DFT results

the reaction Co(CO)4(g) + Si2H6(g) → CoSi2(s) + 4 CO(g) + 3 H2(g) by optB88-vdW//rev-vdW-DF2 (remark: this method missed its lab check, putting depositions too far uphill) -> ΔE_el for the reaction 0.71 eV, Δ_rG at 200 °C, p_i = 1 bar for every gas -2.34 eV, Δ_rG at 300 °C, p_i = 1 bar for every gas -2.91 eV, Δ_rG at 400 °C, p_i = 1 bar for every gas -3.49 eV
interstitial O in amorphous In-Zn oxide (In:Zn = 5:1), charge -2, as an oxide ion, with O bonded to In at 2.13 Å, In at 2.14 Å, In at 2.16 Å, In at 2.19 Å by DFT-r2SCAN (remark: a learned potential made the glass) -> highest harmonic frequency from a partial Hessian of the defect atoms only 562 cm-1, Bader charge on that O atom -1.32 e
the gas-phase dissociative ionization e⁻ + Ni(CO)3(NMe3) → Ni(CO)3 + NMe3⁺ + 2 e⁻ by ωB97M-V//ωB97X-D3(BJ) (remark: not checked against measurements) -> thermochemical threshold E_th(0 K) 8.41 eV
amorphous Ga2O3, O atom (bonded to 3 Ga at 1.85 to 1.90 Å), defect-free, quenched sample 4 by LAK on r²SCAN geometries (remark: such values missed their lab check; a learned potential made the glass) -> ¹⁷O NMR quadrupolar coupling parameter C_Q 5.73 MHz
adlayer of atomic C on Si-terminated PtSi(011) (axes b < a < c), slab area 1.58 × 10⁻¹⁴ cm² per cell by rev-vdW-DF2 (remark: not checked against measurements; the surface itself rearranges) -> adlayer formation energy per adsorbate at 10.1/nm², with gaseous CH4 and H2 as reference states 3.26 eV
the aqueous equilibrium [Ru(H2O)6]³⁺ + CHN4⁻ ⇌ [Ru(CH2N4)(OH)(H2O)4]²⁺ + H2O, ligand, in any protonation state: tetrazolate by PBE0-D3(BJ)/SMD//B3LYP-D4 with no outer waters (remark: the same calculation in ωB97M-V/SMD missed its lab check; the method's mean absolute error on like measurements is 8.8 log units) -> log stability constant (log₁₀ K) at 25 °C 21.9
amorphous Ta2O5 with a surface OH concentration of 4.7 × 10¹⁴ cm⁻², etch step *Ta + *OH + HF(g) → *Ta-F + H2O(g) (HF turning OH into H2O), at a site with one Ta that starts bonded to O at 1.88, O at 1.93, O at 1.98, O at 2.01, O at 2.02 and O at 2.14 Å, 1.27 nm² cell by r²SCAN+rVV10 (remark: one patch of a glass that a learned potential made; the saddle covers only a later part of the step; the surface is metastable, as it has a lower form) -> computed gap between the highest occupied and lowest unoccupied levels of the thin slab at the TS, including surface states 3.71 eV
pristine Ru(0001), reaction HfCp(OMe)3 → C8H13HfO3* + H* (by C-H scission; HfCp(OMe)3 = (cyclopentadienyl)trimethoxohafnium) at a full inhibitor layer of aniline (bound by aniline → C6H6N* + ½ H2; 1.9 per nm²), less one molecule per cell,, 1.57 nm² supercell, gas pressure 10 Pa by transition-state theory on r²SCAN+rVV10 (remark: not checked against measurements; assumes that the H is carried off; with estimated vibrations) -> log10(r_net / s⁻¹) per site at 150 °C, competing reactions neglected 4.1, log10(r_net / s⁻¹) per site at 250 °C, competing reactions neglected 4.1, log10(r_net / s⁻¹) per site at 350 °C, competing reactions neglected 4.1